* the aqueous cleavage of the Si-O bond of SiH(SiH3)2-OH (a cluster model of silicon) by water (helped by H3PO4), 3 further explicit waters, etchant at 1 mol/L, associative path: LC-ωPBE-D3(BJ)/SMD//B3LYP-D4 (remark: this method missed its lab check; the change with temperature is unreliable) common logarithm of the transition-state theory (TST) rate per bond per second in 1 molar etchant at 80 °C 2.9, common logarithm of the transition-state theory (TST) rate per bond per second in 1 molar etchant at 160 °C 2.8
* HF2⁻-induced Si–Si cleavage of Si(SiH3)F2-SiH3 in water (cluster model for Si), microsolvated by 2 extra waters, 1 mol/L etchant, associative route: DLPNO-CCSD(T)/CBS//B3LYP-D4 plus ωB97M-V/SMD solvation (remark: this method missed its lab check; the change with temperature is unreliable) common logarithm of the transition-state theory (TST) rate per bond per second in 1 molar etchant at 80 °C 2.0
* the aqueous cleavage of the Sn-N bond of SnF3-NHSn(OH)3 (a cluster model of the oxidised surface of a nitride of Sn) by OH⁻, 3 further explicit waters, etchant at 1 mol/L, hydrolysis: r²SCAN-D4/SMD//B3LYP-D4 (remark: this method missed its lab check; the change with temperature is unreliable; rough, as its top isn't a saddle; the metal has fewer neighbors than in many solids, so may react far more easily than its film; the metal may hold too few waters; ωB97M-V's barriers on metals are below measured ones; forms with a further bridge, which can be much lower, were left out) common logarithm of the transition-state theory (TST) rate per bond per second in 1 molar etchant at 80 °C -1.4
* SiH(OH)2–GeH3 + H2O (aqueous Si–Ge cleavage assisted by H3PO4, SiGe cluster model), microsolvated by 3 extra waters, 1 mol/L etchant, associative route: ωB97M-V/C-PCM//B3LYP-D4 (remark: this method missed its lab check; the change with temperature is unreliable; ωB97M-V's barriers for Ge and SiGe are far above those from measured etch rates) common logarithm of the transition-state theory (TST) rate per bond per second in 1 molar etchant at 80 °C -1.5, common logarithm of the transition-state theory (TST) rate per bond per second in 1 molar etchant at 160 °C -0.8
* the aqueous cleavage of the Ge-O bond of Ge(OH)3-OSiH3 (a cluster model of SiGe's oxide) by water, 1 further explicit water, in pure water, associative path: LC-ωPBE-D3(BJ)/SMD//B3LYP-D4 (remark: this method missed its lab check; the change with temperature is unreliable) log10 of the per-bond transition state theory rate in s⁻¹ at 80 °C in pure H2O -0.8, log10 of the per-bond transition state theory rate in s⁻¹ at 160 °C in pure H2O 0.1
* H3PO4-mediated Ge–O cleavage of Ge(OH)3-OSiH3 in water (cluster model for the oxide of SiGe), microsolvated by 4 extra waters, 1 mol/L etchant, associative route: PBE0-D3(BJ)/SMD//B3LYP-D4 (remark: this method missed its lab check; the change with temperature is unreliable) common logarithm of the transition-state theory (TST) rate per bond per second in 1 molar etchant at 80 °C 4.4, common logarithm of the transition-state theory (TST) rate per bond per second in 1 molar etchant at 160 °C 3.9
* the aqueous cleavage of the Ge-Ge bond of Ge(OGeH3)(GeH3)2-GeH3 (a cluster model of germanium under its native oxide) by OH⁻, 3 further explicit waters, etchant at 1 mol/L, direct path with no adduct: ωB97M-V/C-PCM//B3LYP-D4 (remark: this method missed its lab check; the change with temperature is unreliable; ωB97M-V's barriers for Ge and SiGe are far above those from measured etch rates) common logarithm of the transition-state theory (TST) rate per bond per second in 1 molar etchant at 80 °C 0.0
* the aqueous oxidation of the Cd-Se bond of Cd(OH)(H2O)2-SeH (a cluster model of CdSe) by H2O2, 3 further explicit waters, etchant at 1 mol/L, multistep oxidation: r²SCAN-D4/SMD//B3LYP-D4 (remark: this method missed its lab check; the change with temperature is unreliable; the metal has fewer neighbors than in many solids, so may react far more easily than its film; the metal may hold too few waters; ωB97M-V's barriers on metals are below measured ones) common logarithm of the transition-state theory (TST) rate per bond per second in 1 molar etchant at 80 °C 4.0
* F⁻-induced Zr–O bond scission in the ZrO2 model cluster Zr(OH)F2-OZr(OH)3 in water, 3 extra explicit H2O, [etchant] = 1 M, incoming ligand coordinates to the metal first: ωB97M-V/C-PCM//B3LYP-D4 (remark: this method missed its lab check; the change with temperature is unreliable; the metal has fewer neighbors than in many solids, so may react far more easily than its film; the metal may hold too few waters; ωB97M-V's barriers on metals are below measured ones; forms with a further bridge, which can be much lower, were left out) common logarithm of the transition-state theory (TST) rate per bond per second in 1 molar etchant at 80 °C 0.9
* the aqueous cleavage of the Ge-O bond of Ge(GeH3)2(OH)-OGeH3 (a cluster model of germanium's native oxide) by F⁻, 3 further explicit waters, etchant at 1 mol/L, associative path: LC-ωPBE-D3(BJ)/SMD//B3LYP-D4 (remark: this method missed its lab check; the change with temperature is unreliable) common logarithm of the transition-state theory (TST) rate per bond per second in 1 molar etchant at 80 °C -1.3
* Ge–O bond cleavage in the germanium silicate cluster model GeF3–OSi(OH)3 by HF with H3O⁺ in aqueous solution, associative mechanism, 3 additional explicit waters, preformed etchant complex at 1 mol/L: PBE0-D3(BJ)/SMD//B3LYP-D4 (remark: this method missed its lab check; the change with temperature is unreliable) log10 of the reaction rate per bond in 1/s from the Eyring equation at 80 °C with the preassociated etchant complex at 1 M 7.1
* wet HF etching of the Si–O bond in Si(CH3)2–O of the cyclic organosilicate low-k model Si(CH3)2O(SiH2O), aqueous, microsolvated by 3 extra waters, 1 mol/L etchant, associative route: LC-ωPBE-D3(BJ)/SMD//B3LYP-D4 (remark: this method missed its lab check; the change with temperature is unreliable; a structure keeps a stray imaginary mode) common logarithm of the transition-state theory (TST) rate per bond per second in 1 molar etchant at 80 °C 5.7
* the aqueous cleavage of the Si-Ge bond of SiH(OH)2-GeH3 (a cluster model of SiGe) by acid hydrolysis with H3O⁺, 3 further explicit waters, etchant at 1 mol/L, direct path with no adduct: PBE0-D3(BJ)/SMD//B3LYP-D4 (remark: this method missed its lab check; the change with temperature is unreliable; probably too high, as the hydronium must stay beside the bond; ωB97M-V's barriers for Ge and SiGe are far above those from measured etch rates) common logarithm of the transition-state theory (TST) rate per bond per second in 1 molar etchant at 80 °C -6.7, common logarithm of the transition-state theory (TST) rate per bond per second in 1 molar etchant at 160 °C -4.9
* the aqueous cleavage of the Si-O bond of Si(OH)3-OB(OH)3⁻ (a cluster model of borosilicate glass) by HO2⁻ (keeping its O-O bond), 3 further explicit waters, etchant at 1 mol/L, associative path: LC-ωPBE-D3(BJ)/SMD//B3LYP-D4 (remark: this method missed its lab check; the change with temperature is unreliable; continuum solvation is poor at so high a charge) common logarithm of the transition-state theory (TST) rate per bond per second in 1 molar etchant at 80 °C 1.2
* the aqueous cleavage of the Si-C bond of SiF3-CH2Cl (a cluster model of a low-k film, as made or after a plasma) by HF, 3 further explicit waters, etchant at 1 mol/L, associative path: LC-ωPBE-D3(BJ)/SMD//B3LYP-D4 (remark: this method missed its lab check; the change with temperature is unreliable) common logarithm of the transition-state theory (TST) rate per bond per second in 1 molar etchant at 80 °C -8.5
* the aqueous cleavage of the Hf-O bond of Hf(OH)3-OTi(OH)3 (a cluster model of doped or mixed HfO2) by F⁻, 3 further explicit waters, etchant at 1 mol/L, a path on which the metal first binds the new group: ωB97M-V/C-PCM//B3LYP-D4 (remark: this method missed its lab check; the change with temperature is unreliable; the metal has fewer neighbors than in many solids, so may react far more easily than its film; the metal may hold too few waters; ωB97M-V's barriers on metals are below measured ones; forms with a further bridge, which can be much lower, were left out) common logarithm of the transition-state theory (TST) rate per bond per second in 1 molar etchant at 80 °C 3.0